Sc2AlInO6 (space group P21/c); r²SCAN+D3(BJ); mean electron mass: 0.73 electron masses